First-principles data

Cr3AgO8 (P-1), manganese-for-chromium substitution (6-fold site), 1/9 substitution | PBEsol+DMFT | largest long-lived d-shell local moment in the paramagnetic state 3.757 μ_B | maximum equal-time d-shell moment 3.862 μ_B
tellurium(IV) oxide (TeO2) (Fdd2), (010)-oriented surface, film 7.9 angstroms in thickness | HSE06 | γ_surf 0.43 J/m^2
(010) Pt6Ni5P surface (Immm), film 10.4 angstroms in thickness | r2SCAN+rVV10 | near-Fermi-level density of states (DOS, window half-width ≈ 0.2 eV) 0.835 states/eV per atom | spin polarization ratio near the Fermi energy -49.60 % | maximum atom-resolved spin moment 1.161 μ_B
L12 Pt3Ag (Pm-3m) | OFR2 | near-Fermi-level density of states (DOS, window half-width ≈ 0.4 eV) 0.883 states/eV per atom
BaSrCdAs2 (Cmc2_1) | HSE06 | calculated maximum bandgap in the neighbourhood of the Fermi energy 1.270 eV | calculated energy separation between the highest filled and lowest empty states 1.270 eV
ScZr2In3 (Cmmm), (100) surface, 4.4 Å film | MS0 | near-Fermi-level density of states (DOS, window half-width ≈ 0.2 eV) 1.618 states/eV per atom
Cu3In (P6_3/mmc), magnesium-for-indium substitution, 1/6 substitution | PBEsol | near-Fermi-level density of states (DOS, window half-width ≈ 0.4 eV) 0.316 states/eV per atom
(010) RbLiCdS2 surface (C2/m), film 6.3 angstroms in thickness | HSE06 | calculated electronic band gap 2.13 eV
Nb8Mn3Fe5 (Pm-3m) | SCAN (remark: doubtful: it includes the strain energy of another functional's geometry) | enthalpy of mixing ΔH_mix from the Pm-3m end members NbMn and NbFe 13.28 meV per atom
(100) Pd2Au2Ag3 surface (C2/m), film 8.8 angstroms in thickness | HISS | near-Fermi-level density of states (DOS, window half-width ≈ 0.2 eV) 0.158 states/eV per atom
Ti3N (R-3c) | PBEsol | near-Fermi-level density of states (DOS, window half-width ≈ 0.2 eV) 0.788 states/eV per atom | G_Hill 85.57 GPa | VRH Young's modulus 219.3 GPa | second-order elastic constant C11 281.5 GPa | second-order elastic constant C12 104.4 GPa | second-order elastic constant C13 110.7 GPa
Pt3Pd3GeSi2 (P3), neutral oxygen interstitial, pure-element reservoirs, 27-atom supercell | HSE06 (remark: doubtful: it includes the strain energy of another functional's geometry) | formation energy E_f 0.73 eV
β-YPS, lanthanum-for-yttrium substitution, 1/6 substitution | r2SCAN | calculated maximum bandgap in the neighbourhood of the Fermi energy 5.450 eV | calculated energy separation between the highest filled and lowest empty states 5.450 eV
ZnAl2Se4 (P-42m) | r2SCAN | cell parameter a 5.450 Å | unit-cell edge length c 5.638 Å
NiAlS2 (I-42d), (110) surface, 7.3 Å film | PBEsol | net magnetic moment μ 0.25 μB per atom
NbVMoAl (Ama2) | HSE06 | calculated electronic band gap 0.00 eV
(110) Ag8In3 surface (C2/m), film 7.4 angstroms in thickness | LDA (remark: doubtful) | near-Fermi-level density of states (DOS, window half-width ≈ 0.2 eV) 0.387 states/eV per atom
plutonium(III) chloride (PuCl3), atomically thin sheet | SOGGA | work function Φ 5.29 eV
Ti2Ru (I4/mmm), (100) surface, 7.6 Å film | r2SCAN | γ_surf 2.65 J/m^2
TaCrGaC (P-3m1) | r2SCAN | mean atomic volume 12.6 Å^3/atom
Al2SeSTe (Cc) | r2SCAN | mean atomic volume 27.2 Å^3/atom
TaNi2Al3 (P4/mmm) | r2SCAN | mean atomic volume 13.3 Å^3/atom
Fe3Co2Pt4 (C2/m) | PBEsol | E_form -0.13 eV atom⁻¹
(001) Ir5Rh4 surface (Immm), film 22.8 angstroms in thickness | r2SCAN | near-Fermi-level density of states (DOS, window half-width ≈ 0.2 eV) 1.093 states/eV per atom
La3Ga3Al8 (Immm), zinc-for-gallium substitution (12-fold site), 1/9 substitution | r2SCAN+SOC | near-Fermi-level density of states (DOS, window half-width ≈ 0.4 eV) 0.311 states/eV per atom
CaMg4Rh (Pmma), Ag substituting for Mg (6-fold site), 1 in 16 | HSE06 | near-Fermi-level density of states (DOS, window half-width ≈ 0.4 eV) 0.421 states/eV per atom
(100) ScTaCo2Bi2 surface (Pmn2_1), film 4.3 angstroms in thickness | LDA | E_vac − E_VBM 4.29 eV
Cs2PdH2 (I4/mmm), neutral Pd vacancy, 25-atom cell, from the pure elements | r2SCAN+D3(BJ)-ATM | formation energy E_f 0.89 eV
VRuGa (I4mm) | r2SCAN+SOC (remark: doubtful: it includes the strain energy of another functional's geometry) | E_form -0.39 eV atom⁻¹
Mn2FePdNi8 (Amm2), neutral nickel vacancy (site 4 of 5), 24 atoms per supercell | WC | near-Fermi-level density of states (DOS, window half-width ≈ 0.4 eV) 1.004 states/eV per atom | spin polarization ratio near the Fermi energy -17.39 % | net spin magnetization integrated over the cell 29.12 μ_B | maximum atom-resolved spin moment 3.377 μ_B
MgPt2Zn2Ga2 (R-3m), neutral hydrogen interstitial, 28 atoms per supercell | HSE12s | near-Fermi-level density of states (DOS, window half-width ≈ 0.4 eV) 0.229 states/eV per atom
Al2MnWO8 (Cmmm), (010) surface, 9.7 Å film | r2SCAN+rVV10 | net magnetic moment μ 0.25 μB per atom